Simulation summary

La2Fe3Ni (space group No. 166); DFT (r2SCAN); states at the Fermi level per eV per atom of its element (La 5d) 0.73; states at the Fermi level per eV per atom of its element (La 4f) 0.12; states at the Fermi level per eV per atom of its element (Ni 3d) 0.71; states at the Fermi level per eV per atom of its element (Fe 3d) 1.14